First-principles data

lithium cesium chloride (Li<sub>2</sub>CsCl<sub>3</sub>) (Immm), using the Li<sub>2</sub>TlCl<sub>3</sub> cell parameters by PET-MAD-S 1.6 (machine-learned potential) (remark: without LO-TO splitting) => maximum zone-center phonon frequency (no LO-TO splitting) 372 cm⁻¹
V<sub>2</sub>Sn intermetallic (I4/mmm) by GGA-PBEsol (remark: without LO-TO splitting) => maximum zone-center phonon frequency (no LO-TO splitting) 276 cm⁻¹
lanthanum zinc silicide (La<sub>2</sub>ZnSi) (Pmc2<sub>1</sub>) by GGA-PBEsol (remark: without LO-TO splitting) => maximum zone-center phonon frequency (no LO-TO splitting) 275 cm⁻¹
MnCu2Ga (P4/mmm) by r²SCAN (remark: not the ground state; without LO-TO splitting) => maximum zone-center phonon frequency (no LO-TO splitting) 247 cm⁻¹
Cd4BeTe5 (R3m), +1% uniaxial strain along [0001] by GGA-PBEsol (remark: without LO-TO splitting) => maximum zone-center phonon frequency (no LO-TO splitting) 456 cm⁻¹
Zr<sub>2</sub>MgIn intermetallic (Pmmm) by PET-OMAD-S (machine-learned potential) (remark: without LO-TO splitting) => maximum zone-center phonon frequency (no LO-TO splitting) 275 cm⁻¹
Ba2AuCu (R3m) by HSE (remark: without LO-TO splitting) => maximum zone-center phonon frequency (no LO-TO splitting) 125 cm⁻¹
ZnRuAs (P4/nmm) by MACE-MPA-0 (machine-learned potential) (remark: without LO-TO splitting) => maximum zone-center phonon frequency (no LO-TO splitting) 213 cm⁻¹
CrAl (Cmcm) by PET-OMat-S (machine-learned potential) (remark: without LO-TO splitting) => maximum zone-center phonon frequency (no LO-TO splitting) 425 cm⁻¹
NbPd2Al (P4/mmm), at 4 GPa by MACE-MPA-0 (machine-learned potential) (remark: without LO-TO splitting) => maximum zone-center phonon frequency (no LO-TO splitting) 312 cm⁻¹
WC-type molybdenum mononitride (P-6m2) by PET-OMAD-S (machine-learned potential) (remark: without LO-TO splitting) => maximum zone-center phonon frequency (no LO-TO splitting) 484 cm⁻¹
Ti<sub>5</sub>WIn<sub>2</sub> intermetallic (I4/mmm) by GGA-PBEsol (remark: without LO-TO splitting) => maximum zone-center phonon frequency (no LO-TO splitting) 256 cm⁻¹
yttrium indium gallium nitride (Y<sub>2</sub>In<sub>3</sub>Ga<sub>3</sub>N<sub>8</sub>) (P3m1) by PET-OMAD-S (machine-learned potential) (remark: without LO-TO splitting) => maximum zone-center phonon frequency (no LO-TO splitting) 687 cm⁻¹
Cs2FCl (R-3m) by GGA-PBEsol (remark: without LO-TO splitting) => maximum zone-center phonon frequency (no LO-TO splitting) 175 cm⁻¹
tetragonal TaMoRu4Rh2 (P4/mmm) by GGA-PBEsol (remark: without LO-TO splitting) => maximum zone-center phonon frequency (no LO-TO splitting) 230 cm⁻¹
InCu intermetallic (P6<sub>3</sub>/mmc) by PET-OMat-S (machine-learned potential) (remark: without LO-TO splitting) => maximum zone-center phonon frequency (no LO-TO splitting) 223 cm⁻¹
yttrium aluminum indium oxide (Y<sub>2</sub>AlInO<sub>6</sub>) (Cm), -2% biaxial strain parallel to (100) by HSE (remark: without LO-TO splitting) => maximum zone-center phonon frequency (no LO-TO splitting) 775 cm⁻¹
RuPbTeO<sub>6</sub> (P312), -1% biaxial strain parallel to (0001) by GGA-PBEsol (remark: without LO-TO splitting) => maximum zone-center phonon frequency (no LO-TO splitting) 637 cm⁻¹
sodium aluminum selenide (NaAlSe<sub>2</sub>) (C2/c) by GGA-PBEsol (remark: without LO-TO splitting) => maximum zone-center phonon frequency (no LO-TO splitting) 410 cm⁻¹
BaMgCu intermetallic (P4/nmm), using the BaMgAu cell parameters by r²SCAN (remark: without LO-TO splitting) => maximum zone-center phonon frequency (no LO-TO splitting) 239 cm⁻¹
Li2LaGaO4 (I-42m) by GAM (remark: without LO-TO splitting) => maximum zone-center phonon frequency (no LO-TO splitting) 575 cm⁻¹
In<sub>3</sub>AuAs<sub>2</sub>Te<sub>2</sub> (P-4m2) by PBEsol+D4 (remark: without LO-TO splitting) => maximum zone-center phonon frequency (no LO-TO splitting) 212 cm⁻¹
lanthanum molybdenum nitride (LaMoN<sub>3</sub>) (Ama2) by r²SCAN (remark: without LO-TO splitting) => maximum zone-center phonon frequency (no LO-TO splitting) 927 cm⁻¹
lanthanum platinum germanide (LaPtGe<sub>3</sub>) (I4mm) by PET-OMAD-S (machine-learned potential) (remark: without LO-TO splitting) => maximum zone-center phonon frequency (no LO-TO splitting) 246 cm⁻¹